Simulation summary

compound  symmetry  system  functional  remark  result
CsNa₂CuO₂  Fmmm  -  GGA-PBEsol  doubtful: it relaxed to a cell whose proportions differ from the given one's by over 8%  onset of strong absorption (10 per μm) 3.051 eV; reflectance at 589 nm 15.30 %; refractive index at 589 nm 2.285; extinction coefficient at 589 nm 0.003; refractive index at 193 nm 1.448; extinction coefficient at 193 nm 1.150
Mg3Y3CuZnAl  P-6  Lu substituting for Y, 1 in 9  GGA-PBEsol  -  density of states within about 0.4 eV of the Fermi level 0.752 states/eV per atom
Au₂Rh₂Ge₂Se₇S  Cm  -  HSE  -  mean distance from S to its 4 nearest neighbours 2.396 Å; mean distance from Se to its 4 nearest neighbours 2.533 Å
TaIrSi  Pnma  Bi substituting for Ir, 1 in 8  MACE-MPA-0 (machine-learned potential)  -  substitution energy 5.64 eV